{"compound": "AgNa₄F₅", "space_group": "Immm, orthorhombic", "system": "Cl dopant on a F site (Cl_F), 2d (0.5, 0, 0.5), growth limit minimizing the defect's ΔHf", "method": "r²SCAN with HSE06 band edges", "energy of defect formation with the Fermi level at the gap centre [eV]": 1.20}
{"compound": "ordered Hf₀.₅Zr₀.₅O₂", "space_group": "P4̄m2, tetragonal", "system": "neutral Hf vacancy (V_Hf), Hf-rich", "method": "DFT (r2SCAN)", "energy of formation with atoms fixed at their unrelaxed positions [eV]": 18.39, "variation of the total magnetic moment [Bohr magnetons]": 2}